| crystal | space group | case | theory | remark | E_f [eV] |
|---|---|---|---|---|---|
| Ca9Bi3N2 | P-3m1 | neutral C interstitial, 28-atom cell, from the pure elements | BLYP | doubtful: it includes the strain energy of another functional's geometry | -1.21 |
| ordered Hf1.5Zr0.5CSn | P3m1 | neutral vacancy on the carbon sublattice (VC) (next to 3 Hf and 3 Zr), 32-atom host supercell, chemical potentials taken from the elemental phases | optPBE-vdW | doubtful: it includes the strain energy of another functional's geometry | 3.27 |
| Pd2LaO4 | I4_1/a | neutral lanthanum-on-palladium antisite (LaPd), 28-atom host supercell, chemical potentials taken from the elemental phases | MACE-MPA-0 (machine-learned potential) | - | -6.10 |
| copper(I) chromite | C2/m | neutral copper-on-chromium antisite (CuCr), 32-atom host supercell, chemical potentials taken from the elemental phases | r2SCAN-L | doubtful: it includes the strain energy of another functional's geometry | 4.11 |
| Ag2YSi2 | I4/mmm | neutral silicon-on-silver antisite (SiAg), 25-atom host supercell, chemical potentials taken from the elemental phases | PET-OMat-S (machine-learned potential) | - | 1.05 |
| ordered Si0.5Sn0.375Ge0.125 | P-43m | neutral silicon-on-germanium antisite (SiGe), 32-atom host supercell, chemical potentials taken from the elemental phases | PET-OMat-S (machine-learned potential) | - | 0.06 |
| ZnIrSrO5 | C2/c | neutral strontium-on-zinc antisite (SrZn), 32-atom host supercell, chemical potentials taken from the elemental phases | DFT (PBEsol) | doubtful: the cells may be in different spin or electronic states, so their differences needn't come from the stated change | -1.16 |
| Ga2Ni5Pt | I4/mmm | neutral vacancy on the nickel sublattice (VNi) (next to 4 Ga, 6 Ni and 2 Pt), 32-atom host supercell, chemical potentials taken from the elemental phases | DFT (PBEsol) | - | 1.38 |
| GaPtSi | F-43m | neutral vacancy on the gallium sublattice (VGa), 48-atom host supercell, chemical potentials taken from the elemental phases | DFT (PBEsol) | doubtful | 1.55 |
| ordered ScAs0.5Sb0.5 | P6_3/mmc | neutral lithium at an interstitial site (Li_{i}), 32-atom host supercell, chemical potentials taken from the elemental phases | rMS-RPBEl | doubtful: it includes the strain energy of another functional's geometry | -0.10 |
| MoTi7C4 | R3m | neutral vacancy on the titanium sublattice (VTi) (site 2 of 3), 24-atom host supercell, chemical potentials taken from the elemental phases | r2SCAN-L | doubtful: it includes the strain energy of another functional's geometry | 4.11 |
| ordered In0.5Ga0.125Al0.375P | Pm | neutral vacancy on the indium sublattice (VIn) (site 4 of 4), 32-atom host supercell, chemical potentials taken from the elemental phases | DFT-LDA | doubtful: it includes the strain energy of another functional's geometry | 4.06 |
| ordered Al0.5Ga0.5 | R-3m | neutral hydrogen at an interstitial site (H_{i}), Al-rich limit, 32-atom supercell under -1.5% (0001) biaxial strain ({111} of the parent cubic lattice) | DFT (PBEsol) | doubtful | 0.71 |
| Al5CuTa2 | P4/mmm | neutral vacancy on the copper sublattice (VCu), 32-atom host supercell, chemical potentials taken from the elemental phases | r2SCAN meta-GGA | - | 1.62 |
| CaPb4S5 | I4/m | neutral Ca-on-Pb antisite, 40-atom cell, from the pure elements | DFT (PBEsol) | - | -3.23 |
| Ba4SSe3 | R-3m | neutral Se-on-S antisite, 32-atom cell, from the pure elements | r2SCAN+rVV10 | - | 0.23 |
| In6Zr | Fm-3m | neutral hydrogen at an interstitial site (H_{i}), in the indium-rich limit, using a cell of 28 atoms | WC | doubtful: it includes the strain energy of another functional's geometry | 0.35 |
| SnThRb2S4 | P2/m | neutral vacancy on the rubidium sublattice (VRb) (site 1 of 2), 32-atom host supercell, chemical potentials taken from the elemental phases | DFT (PBEsol) | - | 2.41 |
| MgLiFrTe2 | I-4m2 | neutral magnesium-on-lithium antisite (MgLi), 25-atom host supercell, chemical potentials taken from the elemental phases | MS1 | doubtful: it includes the strain energy of another functional's geometry | 2.15 |
| Ga4NiRuY2 | Amm2 | neutral hydrogen at an interstitial site (H_{i}), 32-atom host supercell, chemical potentials taken from the elemental phases | HSE06 hybrid DFT | doubtful: it includes the strain energy of another functional's geometry | -0.37 |
| Nb2PdS6 | C2/m | neutral hydrogen at an interstitial site (H_{i}), 27-atom host supercell, chemical potentials taken from the elemental phases | HSE06 hybrid DFT | doubtful: it includes the strain energy of another functional's geometry | 0.07 |
| In7MgSr2 | P-4m2 | neutral carbon at an interstitial site (C_{i}), 30-atom host supercell, chemical potentials taken from the elemental phases | BEEF-vdW | doubtful: it includes the strain energy of another functional's geometry | 3.20 |
| Ni2P2O7 | C2/m | neutral O vacancy (site 1 of 3), 33-atom cell, from the pure elements | HSE06 hybrid DFT | not the ground state | 3.54 |
| KRb2TeH | P4/mmm | neutral vacancy on the tellurium sublattice (VTe), 40-atom host supercell, chemical potentials taken from the elemental phases | r2SCAN meta-GGA | - | 4.60 |
| Ag4Au7Pd | P-1 | neutral vacancy on the gold sublattice (VAu) (site 3 of 4), 24-atom host supercell, chemical potentials taken from the elemental phases | DFT (PBEsol) | - | 0.99 |
| Co3Mo4 | Cmmm | neutral carbon at an interstitial site (C_{i}), in the cobalt-rich limit, using a cell of 28 atoms | SevenNet-l3i5 (machine-learned potential) | - | 1.03 |
| Si6CGe5 | Pm | neutral vacancy on the germanium sublattice (VGe) (site 5 of 5), 24-atom host supercell, chemical potentials taken from the elemental phases | r2SCAN meta-GGA | - | 2.59 |
| Ga2Cu7Ca3 | C2/m | neutral vacancy on the copper sublattice (VCu) (7-fold site), 36-atom host supercell, chemical potentials taken from the elemental phases | r2SCAN+rVV10 | - | 0.92 |
| Al2HfSc9 | P4/mmm | neutral aluminum self-interstitial (Al_{i}), 24-atom host supercell, chemical potentials taken from the elemental phases | PET-OMat-S (machine-learned potential) | - | 1.75 |
| Al5ZnS8 | I-4m2 | neutral vacancy on the aluminum sublattice (VAl) (4-fold site), 28-atom host supercell, chemical potentials taken from the elemental phases | SevenNet-0 (machine-learned potential) | - | 1.11 |
| Ta5TiC3 | R3 | neutral vacancy on the tantalum sublattice (VTa) (site 2 of 3), 36-atom host supercell, chemical potentials taken from the elemental phases | TM | doubtful: it includes the strain energy of another functional's geometry | 5.94 |
| Al4CuAg5 | Pm | neutral vacancy on the silver sublattice (VAg) (site 3 of 5), 40-atom host supercell, chemical potentials taken from the elemental phases | HSE06 hybrid DFT | doubtful: it includes the strain energy of another functional's geometry | 0.42 |